Calculated properties

crystal  case  theory  Wiberg bond order of the Ti–O bond to the ligand's phenolic group  Wiberg bond order from Ti to the ligand's carbonyl O  Ti-OH bond order (Wiberg)  minimum titanium–water Wiberg bond index  Ti–H₂O Wiberg bond order (highest value)
aqueous [Ti(C6H5O3)(OH)(H2O)3]²⁺  distorted octahedral, singlet, ligand bound by 1 carbonyl O and 1 phenolic O; ligand, in any protonation state: maltolate  ωB97M-V/SMD//B3LYP-D4 with no outer waters  0.87  0.43  1.28  0.38  0.41